First-principles data

When the (011) surface of YMg10Ag2 (space group Fmmm) (ending in half a plane of Mg over Mg and Mg2Ag2) is calculated with r²SCAN, the E_vac − EF is 3.80 eV. When the (0001) facet of gurimite (Ba3V2O8) (Ba termination above 3 O, from the bulk band edges) is calculated with r²SCAN, the conduction band minimum below the vacuum level is 0.55 eV.